## Y4CuSeS2 (P2/m), Te substituting for Se, 1 in 4
PET-OMat-S (machine-learned potential) results
energy of substitution: 1.24 eV

## monoclinic gallium telluride, Sn substituting for Te (SnTe) (site 3 of 3), 1 in every 18 substituted
rVV10 results
remark: doubtful
energy of substitution: 1.66 eV

## Na2LiAu3 (P63/mmc), Ag substituting for Na, 1 in 12
BLYP results
remark: doubtful: it includes the strain energy of another functional's geometry
energy of substitution: 0.87 eV

## cubic indium germanate (In₂Ge₂O₇) (Fd-3m), Sc substituting for In (ScIn), 1 in every 8 substituted
DFT (PBEsol) results
energy of substitution: -4.93 eV

## monoclinic ordered Cs₀.₅K₀.₅NaTe (C2/m), Hg substituting for Na (HgNa), 1 in every 8 substituted
DFT (PBEsol) results
energy of substitution: 1.57 eV

## hexagonal nickel nitride, Mg substituting for Ni (MgNi), 1 in every 18 substituted
DFT-LDA results
remark: doubtful: it includes the strain energy of another functional's geometry
energy of substitution: -0.27 eV

## orthorhombic ordered YAs₀.₇₅Sb₀.₂₅ (Cmmm), Te substituting for Sb (TeSb), 1 in every 4 substituted
mBEEF results
remark: doubtful: it includes the strain energy of another functional's geometry
energy of substitution: -1.06 eV

## TiV8Mo3 (P3m1), W substituting for Mo (next to 3 Mo, 1 Ti and 12 V), 1 in 9
r2SCAN meta-GGA results
energy of substitution: -0.14 eV

## β-molybdenum digermanide (I4/mmm), Lu substituting for Mo (LuMo), 1 in every 9 substituted
r2SCAN meta-GGA results
energy of substitution: 0.22 eV

## In3Al3As4Sb2 (P2), Cd substituting for In (next to 2 As and 2 Sb), 1 in 6
HSE06 hybrid DFT results
remark: doubtful
energy of substitution: 0.83 eV

## monoclinic InGa₃N₃As (Cm), Si substituting for N (SiN) (next to 3 Ga and 1 In), 1 in every 12 substituted
r2SCAN meta-GGA results
energy of substitution: 1.55 eV

## Ba2LaRuO6 (R-3), In substituting for Ru, 1 in 4
DFT (PBEsol) results
remark: not the ground state
energy of substitution: 1.00 eV

## rhombohedral Zr₃Mo₃N₄ (R32), W substituting for Zr (WZr), 1 in every 12 substituted
HSE06 hybrid DFT results
energy of substitution: 2.52 eV

## Ag6Mo2O7F3Cl (P3m1), N substituting for O (site 2 of 3), 1 in 14
r2SCAN meta-GGA results
energy of substitution: 4.16 eV

## Ru4Al3B2 (P4/mmm), Ge substituting for Al (next to 2 Al, 4 B and 8 Ru), 1 in 12
WC results
remark: doubtful: it includes the strain energy of another functional's geometry
energy of substitution: 2.33 eV

## Ca5Au2 (P-1), Hf substituting for Ca (3-fold site), 1 in 20
PET-OMat-S (machine-learned potential) results
energy of substitution: 1.56 eV

## tetragonal ordered Ag₃Ga₀.₅Al₀.₅ (P4/mmm), Li substituting for Ag (LiAg) (next to 8 Ag and 4 Ga), 1 in every 24 substituted
r2SCAN meta-GGA results
energy of substitution: -0.66 eV

## zinc-blende GaAs (F-43m), P substituting for Ga, 1 in 16
r2SCAN+D3(BJ)-ATM results
energy of substitution: 2.92 eV

## Sr3Fe3Si2NbO14 (P321), B substituting for Si, 1 in 6
r2SCAN+rVV10 results
remark: not the ground state; doubtful: it includes the strain energy of another functional's geometry
energy of substitution: 3.64 eV

## GeSi3 (Pm), Sb substituting for Ge (next to 3 Ge and 1 Si), 1 in 8
HSE06 hybrid DFT results
remark: doubtful: it includes the strain energy of another functional's geometry
energy of substitution: 1.09 eV

## rock salt tin selenide (Fm-3m), B substituting for Sn (BSn), 1 in every 16 substituted
HSE06 hybrid DFT results
remark: doubtful
energy of substitution: 1.87 eV

## γ-GaSe (R3m), Mg substituting for Ga (site 1 of 2), 1 in 14
HSE06+D3(BJ) results
energy of substitution: 0.31 eV

## Cu3Au-type PtCu₃, Mn substituting for Pt (MnPt), 1 in every 8 substituted
DFT (PBEsol) results
energy of substitution: 0.90 eV

## Cs3As2Cl9 (P-3m1), Rb substituting for Cs (site 2 of 2), 1 in 6
MS-PBEl results
remark: doubtful: it includes the strain energy of another functional's geometry
energy of substitution: 0.16 eV

## Sc2AgGa (P4/mmm), Ge substituting for Ga, 1 in 8
PET-MAD-S 1.6 (machine-learned potential) results
energy of substitution: -0.16 eV

## orthorhombic ZrIrP (Pnma), S substituting for P (SP), 1 in every 8 substituted
DFT (PBEsol) results
energy of substitution: 1.30 eV

## tetragonal Cu₆InO₈ (I4/mmm), S substituting for O (SO), 1 in every 16 substituted
r2SCAN meta-GGA results
energy of substitution: 2.39 eV

## orthorhombic Cr₃CN (Cmcm), O substituting for N (ON), 1 in every 6 substituted
DFT (PBEsol) results
remark: doubtful: the cell isn't fully relaxed
energy of substitution: -0.75 eV

## Sr2GeTe4 (Ama2), P substituting for Te (site 3 of 3), 1 in 16
DFT (PBEsol) results
energy of substitution: 1.68 eV

## tetragonal NbMoSn₄ (I4/mcm), Sb substituting for Sn (SbSn), 1 in every 16 substituted
DFT (PBEsol) results
energy of substitution: -0.12 eV

## tetragonal Y₄Ag₃Zn (P4/mmm), Au substituting for Zn (AuZn), 1 in every 4 substituted
optB88-vdW results
remark: doubtful: it includes the strain energy of another functional's geometry
energy of substitution: -1.06 eV

## trigonal CaZrTeO₆ (P312), N substituting for O (NO), 1 in every 18 substituted
SevenNet-l3i5 (machine-learned potential) results
energy of substitution: 4.78 eV